Computed values

Compound & System & Functional & Remark & Polar ejection angle θ of HfCl(OH)$_{3}$ at the moment of escape [degrees] & Tangential translational energy of the HfCl(OH)$_{3}$ fragment as it breaks free of the surface [eV] & E$_{kin}$ (rot. + vib.) of the outgoing HfCl(OH)$_{3}$ as it escapes the surface [eV] & Slab kinetic energy as HfCl(OH)$_{3}$ clears the surface [eV] & Maximum atomic displacement in the slab as the HfCl(OH)$_{3}$ clears the surface [Å] \\
\hline
aminated monoclinic HfO2(001), with 3.8 bridging NH2 and 3.8 bridging OH per nm², then modified (added HCl: 1.9 per nm²) & recoil ejection of HfCl from the surface, 25.11 eV recoil along the outward surface normal applied to HfCl as a unit, bridging ligands included, 6 Hf-O and 1 Cl-Hf surface bonds, Hf 3.18 Å beneath the topmost atom, 1.06 nm² supercell, T = 0 K, single MD trajectory & r2SCAN molecular dynamics & may be off, as the trajectory didn't conserve energy well & 28 & 0.26 & 2.00 & 6.06 & 3.40 \\